BaZn2O3 (space group No. 33) (species: CO2) was studied in r2SCAN, where its energy released on CO2 uptake equals 2.59 eV per molecule and its gravimetric CO2 uptake in the first step equals 13.9 %.